crystal & space group & system & method & remark & result \\
\hline
Ta(NtBu)(NEt2)3 adsorbed on a free monolayer of h-BN & - & molecular adsorbate, areal density 0.74 nm⁻² & r²SCAN+rVV10 & - & shortest nonbonded distance from adsorbate H to surface B 2.54 Å \\
α-cristobalite SiO2(101) with 4.9 OCH3 per nm² & - & surface O atom (bonded to Si, and to Al of the adsorbate; 1.3 Å below the adsorbate-free surface's top heavy atom) beside reacted AlMe2Cl (split into CH3AlCl (on O) and C2H6 (with CH3 from the slab, with no bond to the surface)), coverage 0.61 per nm² & PBEsol ΔSCF on r²SCAN+rVV10 geometries & its lab check passed, but had no case like this; other products may be lower & core-level O 1s binding energy (from the vacuum level of the adsorbate-free surface, calibrated to one measured line) 535.75 eV; core-level O 1s binding-energy shift (relative to the substrate's own line) -1.11 eV \\
m-hafnium oxide & - & complex formed by oxygen-site nitrogen and hafnium-site tantalum, charge-state-specific ground-state geometry & r²SCAN & the pair may not be bound; the supercell may bias an open shell's anisotropy; not checked against measurements & slope of the formation energy with tensile biaxial strain in the (001) plane (charge +3, Fermi level at the valence band top) 38 meV/%; slope of the formation energy with tensile strain under uniaxial stress along [100] (charge +3, Fermi level at the valence band top) 53 meV/% \\
hafnium nitride & Fm-3m, #225 & W randomly substituted for Hf, 24% of Hf sites, equivalent to 12.0 per 100 total lattice sites, no thermal vibrations, isotropic average & LDA + Kubo-Greenwood on PBEsol geometries & - & residual resistivity 134 μΩ cm; residual resistivity per defect concentration 11 μΩ cm per % of sites \\
the reaction Rh(acac)(cod)* + O* → Rh(CH3C(O)CHC(CH2)O)(cod)* + OH* on Rh(111) precovered with 7.6 O per nm² & - & 1.57 nm² cell, acac: acetylacetonate, cod: 1,5-cyclooctadiene & harmonic transition-state theory on r²SCAN+rVV10//rev-vdW-DF2 & the same calculation in rev-vdW-DF2 missed its lab check on clean surfaces' barriers; the layer rearranges into a higher form than its reference, and a lower one may exist; the layer has a lower arrangement that the search missed; the search may have missed a lower arrangement of the layer; the slab's lower magnetic state isn't used; may be too fast, as any rise to the separated fragments isn't counted & log10 of the forward rate constant in s⁻¹ (200 °C, per site at unit coverages) -0.8; log10 of the forward rate constant in s⁻¹ (300 °C, per site at unit coverages) 1.6; log10 of the forward rate constant in s⁻¹ (400 °C, per site at unit coverages) 3.2 \\
Y/Nb co-substituted Pca2₁ HfO2 (Y on 6.25% of cation sites, Nb on 6.25% of cation sites) & - & (001)-oriented film at 0% epitaxial strain, biaxial, one Hf28Y2Nb2O64 special quasirandom structure, uniform switching in which polar layers become spacers and vice versa & r²SCAN+rVV10 & this method missed its lab check; real films switch at far lower fields & intrinsic coercive field from the path's steepest slope (forward) 14.7 MV/cm; intrinsic coercive field from the path's steepest slope (backward) 14.6 MV/cm \\
a shorted capacitor of polar (Pca21) HfO2 (001) between Ru(0001) electrodes & - & 8 cation planes thick, hcp Ru strained to fit the film, abrupt single-domain model, polarization counted from cubic fluorite & RPBE on r²SCAN+rVV10 geometries & the same calculation in r2SCAN+rVV10 missed its lab check; the electrode is strained by up to 6.4%; includes any change in the interface's bonding & change in the electron barrier on polarization switching (pointing away from the electrode minus toward it) -0.47 eV \\
hydrogenated amorphous silicon, with 10% H (modelled as H12Si108) & - & reaction Si-Si + HCl → Si-Cl + H-Si of one molecule with one Si-Si bond, at one 2.29 Å bond picked for a low transition state, with the attacked Si bonded to 4 Si, and the leaving Si to 4 Si at angles of 62°, 111° and 138° to the bond & r²SCAN+rVV10 & this method missed its lab check on reaction energies; a learned potential made the glass; other bonds change too; some cells of the glass have a lower form; the attacked bond doesn't fully break & reaction energy (from the free gas and the empty glass, negative if favourable) -0.91 eV \\
MoS2 & - & recoiling S atom, 2H polytype, bonded to 3 Mo, 150-atom cell at 0 K, at r2SCAN+rVV10's lattice, kicked about 3° off [0001], 47° from pointing at a bonded neighbour, on a line that passes 0.2 Å from the S atom 3.1 Å ahead, one trajectory after a recoil of 32.6 eV & r²SCAN molecular dynamics & - & potential energy over the perfect crystal's (at 4.06 fs) 3.01 eV; potential energy over the perfect crystal's (at 5.77 fs) 5.96 eV; potential energy over the perfect crystal's (at 8.54 fs) 11.16 eV; potential energy over the perfect crystal's (at 11.67 fs) 15.29 eV; potential energy over the perfect crystal's (at 18.96 fs) 15.60 eV; potential energy over the perfect crystal's (at 26.11 fs) 8.82 eV \\
the reaction SiH3N(CH3)2* → SiH2N(CH3)2* + H* on Si-terminated tetragonal MoSi2(112) precovered with 16.9 Si per nm² & - & 1.24 nm² cell & harmonic transition-state theory on rev-vdW-DF2 & this method missed its lab check on clean surfaces' barriers; the surface itself rearranges; the layer has a lower arrangement that the search missed; the layer rearranges into a lower form than its reference; may be too fast, as any rise to the separated fragments isn't counted & log10 of the forward rate constant in s⁻¹ (200 °C) 2.0; log10 of the forward rate constant in s⁻¹ (300 °C) 3.7; log10 of the forward rate constant in s⁻¹ (400 °C) 4.9 \\
hydroxyl-covered (0001) face of alpha-Al2O3 with 15.3 bridged OH groups/nm² & - & band of the antisymmetric Al-O stretch of OH bonded to two Al (mixed with the bend of OH bonded to two Al; one mode per cell) at the reacting site before the step O-H* + (O)2HfCl2* → (O)3HfCl* + HCl (earlier: HfCl4 binds at O-H and loses Cl as HCl, then the grafted group loses Cl as HCl to another O-H), cell covering 1.4 square nanometres & PBEsol & not checked against measurements; less sure, as it couples to atoms that were held & infrared intensity (per cell, field normal to the surface) 5.2 km/mol \\
zincblende indium phosphide & - & complex formed by phosphorus-site sulfur and an interstitial hydrogen atom, charge 0, C3v symmetry, local vibrational mode: the 2nd highest of 4 found about its light atoms, a bend or wag of H across its bond to In, 2-fold degenerate & HSE06 at r²SCAN's lattice & the structure may be metastable in r2SCAN & harmonic wavenumber (64-site cell, one k-point) 734 cm-1 \\
amorphous In-Ga-Zn oxide (In:Ga:Zn = 2:1:3) & - & O atom (bonded to 1 In and 3 Zn; 3.36 Å from the defect) at an O vacancy (charge +2; the missing O was bonded to 3 In and 1 Zn; nearest metals In at 2.3 Å, In at 2.3 Å, In at 2.4 Å, Zn at 2.8 Å and Zn at 3.3 Å) & r²SCAN & such values missed their lab check; a learned potential made the glass & quadrupole coupling C_Q of ¹⁷O -1.71 MHz; field-gradient asymmetry η 0.33 \\
interstitial Ir atom in Si-rich hydrogenated amorphous silicon nitride (a-SiN:H) containing 13 at.% H & - & charge state q = 0, arithmetic mean over cells & PBEsol on r²SCAN geometries & not checked against measurements; the glass is a bond-switching model; a lower path may be missing & barrier to migrate 10 Å from its lowest site 3.92 eV \\
amorphous Ta2O5 with 4.7 OH groups/nm² & - & C atom (in CH3Al; bonded to 3 H and Al) of the adsorbed product of the step O-H* + O-AlMe2* → (O)2AlMe* + CH4 (earlier: AlMe3 monomer binds at O-H and loses Me as CH4), adsorbate coverage of 0.79 per nm² & r²SCAN on r²SCAN+rVV10 geometries & one small patch, and a learned potential made the glass; the surface is metastable, as it has a lower form; the product may have lower forms & Bader charge of C (ground state) -0.72 e; Bader charge of C (with the core hole, counting its charge) -1.38 e; adsorbate's gain of Bader electrons with the core hole (which overstates the charge transfer) 0.12 \\
OH-covered β-Ga2O3(010) (terminal hydroxyl density 5.8 nm⁻², bridging hydroxyl density 5.8 nm⁻²) & - & N atom (in H3N2; bonded to 2 H and N; accepting an H bond from O, donating an H bond to O) of the adsorbed product of the step OH* + N2H4 → NHNH2* + H2O, adsorbate coverage of 0.73 per nm² & r²SCAN on r²SCAN+rVV10 geometries & the product may have lower forms & Bader charge of N (ground state) -0.84 e; Bader charge of N (with the core hole, counting its charge) -0.95 e; adsorbate's gain of Bader electrons with the core hole (which overstates the charge transfer) 0.22 \\
La- and H-doped o-HfO2 (Pca2₁), La on 6.25% of cation sites and H on 3.12% of anion sites & - & zero external stress, one Hf30La2O62H2 SQS supercell, one domain, index 1 for the long axis and 3 for the polar axis, pointing along P relative to fluorite & HSE06 & not checked against measurements & piezoelectric constant e33 -1.34 C/m²; piezoelectric constant e31 -1.92 C/m²; piezoelectric constant e32 -1.40 C/m²; piezoelectric constant e15 -0.35 C/m²; piezoelectric constant e24 0.45 C/m² \\
zincblende silicon carbide & - & silicon-site platinum, 1 × 10²⁰ cm⁻³ defects in the +1 charge state, 1 unpaired electron each, excluding scattering by free carriers & r²SCAN + T-matrix and Boltzmann transport & this method missed its lab check on dopants that give free carriers; the defect's scattering is probably a little low; leaves out scattering by the defect's spin or reorientation; rough, as its electronic state depends on the k-points; sensitive to a small gap between the defect's levels & mean phonon-defect scattering rate (2 THz) 1200 ns⁻¹; mean phonon-defect scattering rate (3 THz) 680 ns⁻¹; mean phonon-defect scattering rate (4 THz) 630 ns⁻¹; mean phonon-defect scattering rate (6 THz) 250 ns⁻¹; mean phonon-defect scattering rate (8 THz) 140 ns⁻¹; mean phonon-defect scattering rate (12 THz) 100 ns⁻¹ \\
Ru replacing Al at the coincidence interface of Al3Sc(111) with O-terminated α-quartz SiO2(0001) & - & substituting for Al 3.0 Å from the interface plane, one solute atom per 0.87 nm², matched at 3:4 surface cells, rotated by 30°, SiO2 strained by 1.7% and 1.7% & r²SCAN & not checked against measurements; an idealized interface, with no sites tried inside the SiO2; the partner has distorted; a lower structure may exist & segregation energy from a substitutional site in bulk Al3Sc (negative if bound) -0.04 eV \\
antipolar Pbca Hf0.5Zr0.5O2 (100) slab in vacuum (6 cation layers) & - & indexed with a = 10.0 Å, b = 5.2 Å, c = 5.1 Å, alternating Hf/Zr layers, coverage of 2 H2O per 27 Å² surface cell on each side & one-shot HSE06 on r²SCAN+rVV10 orbitals and geometries & the same calculation in r2SCAN+rVV10 missed its lab check; the bare film is only metastable & energy change from the bare film (per H2O taken up, negative if favorable) -1.558 eV \\
rutile GeO2 & P42/mnm & interstitial Ar, in the growth that favours it most, with chemical potentials relative to the elements of 0 eV for Ar & r²SCAN with HSE06 band edges & a lower state may be missing; not checked against measurements & formation energy with Fermi level at valence band top (charge +1) 9.78 eV; formation energy with Fermi level at valence band top (charge 0) 11.35 eV \\
a-In–Ga–Zn–O with cation ratio In:Ga:Zn = 3:1:1 & - & O atom (bonded to 1 In, 1 Ga and 1 Zn; 3.80 Å from the defect) at an O vacancy holding one H (charge +1; as H on metal; the missing O was bonded to 2 In and 1 Ga; nearest metals Ga at 1.8 Å, In at 2.1 Å, In at 2.6 Å, In at 3.2 Å and In at 3.7 Å) & HSE06 on r²SCAN geometries & such values missed their lab check; a learned potential made the glass; the sign means little, as η is near 1 & quadrupole coupling C_Q of ¹⁷O 5.38 MHz \\
amorphous In-Ga-Zn oxide (In:Ga:Zn = 3:2:1) & - & O atom (neighbours Ga at 1.88 Å (which has 3 O), Zn at 1.93 Å (4 O), Zn at 1.95 Å (4 O), In at 2.29 Å (6 O); 2.81 Å from the defect) at an O vacancy holding two H (charge 0; as two H on metals; the missing O was bonded to 1 In and 2 Ga; nearest metals Ga at 2.1 Å, In at 2.1 Å, Ga at 2.4 Å, Ga at 3.2 Å and In at 3.7 Å) & HSE06 ΔSCF on r²SCAN geometries & not checked against measurements; a learned potential made the glass & core-level O 1s binding-energy shift (relative to its element's mean in the defect-free film) 0.08 eV \\
cubic aluminum phosphide & - & interstitial hydrogen atom, q = -1, defect density 1×10²⁰ cm⁻³, RTA at 300 K, without phonon-carrier scattering & r²SCAN + T-matrix and Boltzmann transport & this method missed its lab check on dopants that give free carriers; the defect's scattering is probably a little low & phonon frequency (below which 50% of the heat is carried) 3.5 THz; phonon mean free path (below which 50% of the heat is carried) 94 nm \\
the reactant complex of the gas-phase reaction Mo(N(CH3)2)4 + Si(OH)(NH2)3 → Mo(OSi(NH2)3)(N(CH3)2)3 + HN(CH3)2 & - & singlet; second reactant: a molecular model of a silanol on nitride; surface modeled: silicon nitride & ωB97X-D3(BJ) & spin-contaminated & H-N distance (bond that the reaction forms) 1.84 Å; H-N Mayer bond order (bond that the reaction forms) 0.07 \\
reaction Ru(C6H6)(chd)* → Ru(chd)* + C6H6* on Ru(10-15) precovered with 1.2 chd per nm² & - & 1.69 nm² cell, chd: 1,3-cyclohexadiene & harmonic transition-state theory on RPBE//rev-vdW-DF2 & DFT didn't follow the whole path; may be too fast, as any rise to the separated fragments isn't counted & log10 of the reaction probability per collision from the gas (300 °C, if the layer doesn't block it) -5.3 \\
a-Si2N2O with 1.7 NH2/nm², 3.4 OH/nm² and 3.4 NH/nm² & - & Al atom (bonded to 3 Cl, and to O of the surface) of intact adsorbed AlCl3, adsorbate coverage of 0.85 per nm² & r²SCAN ΔSCF on r²SCAN+rVV10 geometries & its lab check passed, but had no case like this; one small patch, and a learned potential made the glass; the surface is metastable, as it has a lower form; its calibration, in a metal, may not carry over; a bond of the surface opens & core-level Al 2p3/2 binding energy (from the vacuum level of the adsorbate-free surface, calibrated to one measured line) 79.03 eV \\
the reaction Ni(cyclo[C(CHCH3)CHCHCHCH])(EtCp)* → Ni(EtCp)* + cyclo[C(CHCH3)CHCHCHCH]* on Ni/Si-terminated NiSi(010) (axes b < a < c) & - & - & harmonic transition-state theory on r²SCAN+rVV10//rev-vdW-DF2 & the same calculation in rev-vdW-DF2 missed its lab check on barriers; an adsorbate's ring lies on the surface, and has nearly left its metal; the surface itself rearranges & log10 of the forward rate constant in s⁻¹ (200 °C) 7.8; log10 of the forward rate constant in s⁻¹ (300 °C) 8.9; log10 of the forward rate constant in s⁻¹ (400 °C) 9.7 \\
amorphous TiSi2O6 & - & one NH3 molecule, at one cell's lowest site, centred 2.28 Å from the nearest atom of the undisturbed glass, closest contact N to Si 1.95 Å, at rest & r²SCAN+rVV10 & a learned potential made the glass & harmonic wavenumber of the guest with the glass held still (7th highest mode) 830 cm-1; harmonic wavenumber of the guest with the glass held still (8th highest mode) 820 cm-1; harmonic wavenumber of the guest with the glass held still (9th highest mode) 430 cm-1; harmonic wavenumber of the guest with the glass held still (10th highest mode) 330 cm-1; harmonic wavenumber of the guest with the glass held still (11th highest mode) 250 cm-1; harmonic wavenumber of the guest with the glass held still (12th highest mode) 220 cm-1 \\
polar orthorhombic (Pca21) Hf0.5Zr0.5O2 with Zn on 3.12% of the cation sites and W on 3.12% of the cation sites & - & stress-free, one quasi-random Hf15Zr15ZnWO64 cell, uniform polarization reversal with oxygen crossing the cation planes, through Pbcm & HSE06 on r²SCAN+rVV10 geometries & not checked against measurements & switching barrier 176.1 meV per formula unit \\
gallium nitride & P6_3mc, #186 & ordered alloy with Sc substituting for 1 of 6 Ga atoms, wurtzite, charge-neutral Ga5ScN6 supercell, space group P31m, (10-10)[-12-10] shear, other stress components relaxed & r²SCAN & not checked against measurements; earlier instabilities weren't tested & ideal shear strength (first peak of the true stress) 14.7 GPa; engineering shear strain at the peak stress 26.3 %; change in the ideal shear strength from the pure host's -28.9 % \\
Co(iPr-dad)2 adsorbed on Co/Si-terminated CoSi(100) precovered with 0.6 iPr-dad per nm² & - & 1.56 nm² cell, iPr-dad: 1,4-diisopropyl-1,4-diazabutadiene & rev-vdW-DF2 & - & shortest bond from adsorbate C to surface Co 2.20 Å; longest C-C bond length within the adsorbate 1.53 Å; longest Co-N bond length within the adsorbate 1.90 Å; longest C-N bond length within the adsorbate 1.48 Å \\